Calculated properties

Within ωB97M-V//r2SCAN+rVV10, the ligand transfer F* + AlH(CH3)2 → H* + AlF(CH3)2, which hands H to a top Si atom (originally bonded to 3 O and 1 F) on amorphous SiO2 (4.1 F nm⁻²) (1.45 nm² surface cell) (remark: r2SCAN+rVV10 missed its lab check on barriers; a higher saddle may lie on the way; one patch of a glass that a learned potential made; the surface is metastable, as it has a lower form) is found to have an activation barrier (from the adsorbed state) of 0.47 eV, a transition-state energy (relative to the separated reactants) of -0.24 eV, a reverse barrier (from the adsorbed products) of 0.53 eV and an overall barrier (largest rise from any state to a later one, desorption included) of 0.47 eV.